DFT results

Crystal	Space group	Method	Intraband plasma frequency [eV]
UHfNb2C4	R3m, rhombohedral	r²SCAN, from the optical spectrum	3.91
Pd3Ag5	R-3m, rhombohedral	r²SCAN+rVV10, from the optical spectrum	6.60